| crystal | symmetry | method | result |
|---|---|---|---|
| Zn₂Cu₂Ni₅ | C2/m | r2SCAN meta-GGA | Zn quadrupolar coupling constant C_Q (absolute value) 2.85 MHz; highest zero-field quadrupole resonance frequency of the Zn nuclei 0.769 MHz |
| C₁₃H₁₇BrO₅S | P2₁ | r2SCAN+rVV10 | Br quadrupolar coupling constant C_Q (absolute value) 480 MHz; highest zero-field quadrupole resonance frequency of the Br nuclei 240 MHz |
| SnGaON | Pca2₁ | r2SCAN+rVV10 | N quadrupolar coupling constant C_Q (absolute value) 0.548 MHz; highest zero-field quadrupole resonance frequency of the N nuclei 0.441 MHz |
| Ga₂InAg₅ | Immm | r2SCAN meta-GGA | Ga quadrupolar coupling constant C_Q (absolute value) 20.3 MHz; highest zero-field quadrupole resonance frequency of the Ga nuclei 11.4 MHz |
| K₂GeSi₃O₉ | P6₃/m | r2SCAN meta-GGA | Ge quadrupolar coupling constant C_Q (absolute value) 6.11 MHz; highest zero-field quadrupole resonance frequency of the Ge nuclei 1.02 MHz; silicon electric field gradient (V_zz) 3.48 ×10²¹ V/m²; EFG asymmetry parameter η at the Si site 0.81 |
| ZrCrB4 | Pbam | r2SCAN meta-GGA | Cr quadrupolar coupling constant C_Q (absolute value) 6.77 MHz; highest zero-field quadrupole resonance frequency of the Cr nuclei 3.70 MHz |
| SrPdGeSi2 | I4mm | r2SCAN meta-GGA | Pd quadrupolar coupling constant C_Q (absolute value) 22.9 MHz; highest zero-field quadrupole resonance frequency of the Pd nuclei 6.87 MHz; germanium electric field gradient (V_zz) -6.17 ×10²¹ V/m²; EFG asymmetry parameter η at the Ge site 0.00; Ge quadrupolar coupling constant C_Q (absolute value) 29.3 MHz; highest zero-field quadrupole resonance frequency of the Ge nuclei 4.88 MHz |
| ZnPtPd₂ | P4/mmm | r2SCAN meta-GGA | Zn quadrupolar coupling constant C_Q (absolute value) 3.30 MHz; highest zero-field quadrupole resonance frequency of the Zn nuclei 0.990 MHz |
| PuCa₂NaBr₈ | P2/m | r2SCAN+U | Ca quadrupolar coupling constant C_Q (absolute value) 0.662 MHz; highest zero-field quadrupole resonance frequency of the Ca nuclei 0.139 MHz |
| Nb5Ga2Ge | I4/mcm | r2SCAN meta-GGA | Ge quadrupolar coupling constant C_Q (absolute value) 13.4 MHz; highest zero-field quadrupole resonance frequency of the Ge nuclei 2.24 MHz |
| Cs2TiTeS2 | Cmcm | r2SCAN+rVV10 | Ti quadrupolar coupling constant C_Q (absolute value) 23.7 MHz; highest zero-field quadrupole resonance frequency of the Ti nuclei 5.04 MHz; tellurium electric field gradient (V_zz) 6.91 ×10²¹ V/m²; EFG asymmetry parameter η at the Te site 0.53; sulfur electric field gradient (V_zz) 1.54 ×10²¹ V/m²; EFG asymmetry parameter η at the S site 0.54 |
| Eu2YbCoC4 | C2/m | r2SCAN meta-GGA | Co quadrupolar coupling constant C_Q (absolute value) 127 MHz; highest zero-field quadrupole resonance frequency of the Co nuclei 26.3 MHz |
| Rb2Li2PaTe4 | C2/m | r2SCAN+rVV10 | Li quadrupolar coupling constant C_Q (absolute value) 0.029 MHz; highest zero-field quadrupole resonance frequency of the Li nuclei 0.015 MHz |
| TbNiSO₇H₃ | P2₁2₁2₁ | r2SCAN+U | S quadrupolar coupling constant C_Q (absolute value) 2.35 MHz; highest zero-field quadrupole resonance frequency of the S nuclei 1.19 MHz |
| NO₂OsF₆ | Cmmm | r2SCAN+rVV10 | O quadrupolar coupling constant C_Q (absolute value) 7.90 MHz; highest zero-field quadrupole resonance frequency of the O nuclei 2.37 MHz |
| CuC4N10H10Cl2 | P-1 | r2SCAN+rVV10 | Cl quadrupolar coupling constant C_Q (absolute value) 23.5 MHz; highest zero-field quadrupole resonance frequency of the Cl nuclei 11.9 MHz |